| Formula | Symmetry | Case | Theory | Result | lab value |
|---|---|---|---|---|---|
| HfZr4N5 | R-3m | - | PET-MAD-S 1.6 (machine-learned potential) | shear modulus (Hill average) 131.4 GPa; Young's modulus (Hill average) 326.1 GPa; elastic constant C11 375.5 GPa; elastic constant C12 110.1 GPa; elastic constant C13 144.7 GPa; elastic constant C33 340.0 GPa | - |
| HfSiC2 | #6 | - | PET-OMat-S (machine-learned potential) | shear modulus (Hill average) 47.01 GPa; Young's modulus (Hill average) 127.6 GPa; Poisson's ratio (Hill average) 0.357; longitudinal speed of sound in a polycrystal 5.261 km/s; transverse speed of sound in a polycrystal 2.479 km/s; elastic Debye temperature 357.8 K | - |
| BaSr2Hf3O9 | #123 | - | SevenNet-l3i5 (machine-learned potential) | shear modulus (Hill average) 96.60 GPa; Young's modulus (Hill average) 241.7 GPa; elastic constant C11 327.6 GPa; elastic constant C12 79.82 GPa; elastic constant C13 78.38 GPa; elastic constant C33 326.9 GPa | - |
| CuAlTe2 | #166 | - | SevenNet-l3i5 (machine-learned potential) | shear modulus (Hill average) 22.32 GPa; Young's modulus (Hill average) 59.46 GPa; elastic constant C11 101.7 GPa; elastic constant C12 39.63 GPa; elastic constant C13 39.92 GPa; elastic constant C33 89.28 GPa | - |
| 2H-SiGe | - | - | GFN1-xTB (tight binding) | shear modulus (Hill average) 37.59 GPa; Young's modulus (Hill average) 96.76 GPa; energy relative to the P3m1 structure 13.66 meV/atom | - |
| KLaZr2O6 | Pmm2 | - | MACE-MPA-0 (machine-learned potential) | shear modulus (Hill average) 61.94 GPa; Young's modulus (Hill average) 160.6 GPa; Poisson's ratio (Hill average) 0.296; longitudinal speed of sound in a polycrystal 6.451 km/s; transverse speed of sound in a polycrystal 3.472 km/s; elastic Debye temperature 470.6 K | - |
| L12 Fe3Pt | - | - | MACE-MPA-0 (machine-learned potential) | shear modulus (Hill average) 47.99 GPa; Young's modulus (Hill average) 131.4 GPa; elastic constant C11 191.6 GPa; elastic constant C12 155.9 GPa; elastic constant C44 90.75 GPa; Poisson's ratio (Hill average) 0.369 | - |
| Rb8GaNbO8 | #12 | - | SevenNet-l3i5 (machine-learned potential) | shear modulus (Hill average) 6.67 GPa; Young's modulus (Hill average) 17.69 GPa; Poisson's ratio (Hill average) 0.326; longitudinal speed of sound in a polycrystal 2.591 km/s; transverse speed of sound in a polycrystal 1.315 km/s; elastic Debye temperature 153.6 K | - |
| Sc2GaN3 | I4/mmm | on the lattice of Sc2AlN3 | PET-MAD-S 1.6 (machine-learned potential) | shear modulus (Hill average) 163.1 GPa; Young's modulus (Hill average) 396.9 GPa; elastic constant C11 452.8 GPa; elastic constant C12 79.83 GPa; elastic constant C13 150.1 GPa; elastic constant C33 440.2 GPa | - |
| NbSi7C8 | #8 | - | SevenNet-0 (machine-learned potential) | shear modulus (Hill average) 99.32 GPa; Young's modulus (Hill average) 254.7 GPa; Poisson's ratio (Hill average) 0.282; longitudinal speed of sound in a polycrystal 9.451 km/s; transverse speed of sound in a polycrystal 5.207 km/s; elastic Debye temperature 778.6 K | - |
| Sc2In3AlN6 | #69 | Fmmm chemical order, 67% hetero-pairs | PET-MAD-S 1.6 (machine-learned potential) | shear modulus (Hill average) 129.0 GPa; Young's modulus (Hill average) 319.5 GPa; highest zone-centre vibration of the computed cell 648.6 cm⁻¹; energy relative to the Pmmm order 0.764 meV/atom; Poisson's ratio (Hill average) 0.238; longitudinal speed of sound in a polycrystal 7.566 km/s | - |
| Ba3FeN3 | P63/m | - | MACE-MPA-0 (machine-learned potential) | shear modulus (Hill average) 23.15 GPa; Young's modulus (Hill average) 59.23 GPa; Poisson's ratio (Hill average) 0.280; longitudinal speed of sound in a polycrystal 3.805 km/s; transverse speed of sound in a polycrystal 2.105 km/s; elastic Debye temperature 245.0 K | - |
| MgGeN2 | #156 | - | GGA-PBE | shear modulus (Hill average) 70.13 GPa; Young's modulus (Hill average) 177.8 GPa; elastic constant C11 234.3 GPa; elastic constant C12 88.34 GPa; elastic constant C13 59.20 GPa; elastic constant C33 268.1 GPa | - |
| Hf4NbC5 | #166 | - | SevenNet-0 (machine-learned potential) | shear modulus (Hill average) 146.8 GPa; Young's modulus (Hill average) 371.1 GPa; elastic constant C11 445.6 GPa; elastic constant C12 152.7 GPa; elastic constant C13 187.4 GPa; elastic constant C33 414.7 GPa | - |
| orthorhombic Li2NiO2 | - | - | rev-vdW-DF2 | shear modulus (Hill average) 49.84 GPa; Young's modulus (Hill average) 128.0 GPa; Poisson's ratio (Hill average) 0.284; longitudinal speed of sound in a polycrystal 6.708 km/s; transverse speed of sound in a polycrystal 3.682 km/s | - |
| alpha-AlF3 | #167 | in the GaF3 lattice | PET-OMat-S+D3(BJ) (machine-learned potential) | shear modulus (Hill average) 62.47 GPa; Young's modulus (Hill average) 104.7 GPa; elastic constant C11 90.05 GPa; elastic constant C12 -48.67 GPa; elastic constant C13 12.29 GPa; elastic constant C33 160.6 GPa | - |
| cristobalite-type AlPO4 | I-4 | - | GGA-PBE | shear modulus (Hill average) 22.70 GPa; Young's modulus (Hill average) 49.53 GPa; elastic constant C11 67.41 GPa; elastic constant C12 -28.46 GPa; elastic constant C13 13.38 GPa | AlPO4 (berlinite, P3121): shear modulus = 33 GPa (298 K, isotropic average, constant electric field) |
| Sr3Hf2NbO9 | #123 | - | SevenNet-0 (machine-learned potential) | shear modulus (Hill average) 79.19 GPa; Young's modulus (Hill average) 204.6 GPa; elastic constant C11 313.2 GPa; elastic constant C12 84.93 GPa; elastic constant C13 90.47 GPa; elastic constant C33 316.6 GPa | - |
| NbFeBi | #216 | in the NbFeSb lattice | r²SCAN | shear modulus (Hill average) 77.42 GPa; Young's modulus (Hill average) 206.9 GPa; elastic constant C11 377.3 GPa; elastic constant C12 127.3 GPa; elastic constant C44 55.61 GPa | - |
| PtCoNi2Si2 | #156 | - | PET-OMat-S (machine-learned potential) | shear modulus (Hill average) 57.00 GPa; Young's modulus (Hill average) 156.9 GPa; elastic constant C11 322.1 GPa; elastic constant C12 217.0 GPa; elastic constant C13 147.5 GPa; elastic constant C33 264.5 GPa | - |
| B5AlN5P | #156 | - | MACE-MPA-0 (machine-learned potential) | shear modulus (Hill average) 158.3 GPa; Young's modulus (Hill average) 399.1 GPa; elastic constant C11 439.5 GPa; elastic constant C12 160.3 GPa; elastic constant C13 148.6 GPa; elastic constant C33 767.9 GPa | - |
| scheelite-type YAsO4 | - | - | PET-OMAD-S (machine-learned potential) | shear modulus (Hill average) 63.41 GPa; Young's modulus (Hill average) 166.8 GPa; elastic constant C11 251.6 GPa; elastic constant C12 140.4 GPa; elastic constant C13 93.04 GPa; elastic constant C33 212.9 GPa | - |
| Pb5CdTe6 | #12 | - | GFN1-xTB (tight binding) | shear modulus (Hill average) 34.67 GPa; Young's modulus (Hill average) 90.28 GPa; Poisson's ratio (Hill average) 0.302; longitudinal speed of sound in a polycrystal 3.724 km/s; transverse speed of sound in a polycrystal 1.984 km/s; elastic Debye temperature 212.2 K | - |
| wurtzite GaAs | - | - | GGA-PBEsol | shear modulus (Hill average) 42.61 GPa; Young's modulus (Hill average) 106.1 GPa; elastic constant C11 132.4 GPa; elastic constant C12 44.96 GPa; elastic constant C13 29.01 GPa | GaAs (F-43m): Young's modulus = 116 GPa; GaAs (phase not stated): shear modulus = 46.6 GPa (isotropic average) |